Simulation summary

ωB97M-V (PySCF, basis: jul-cc-pV(5+d)Z) predicts that molecular H<sub>2</sub>FSi-OCH<sub>3</sub> has an energy change on reaction with one fluorine atom of -1.729 eV.